- Tl3CeU2Se6 (C2/m): r2SCAN+rVV10 effective mass of electrons along the crystallographic b axis 17 mₑ, electron effective mass along a direction 15° from [100] 21 mₑ, me* (15° from c*) 32 mₑ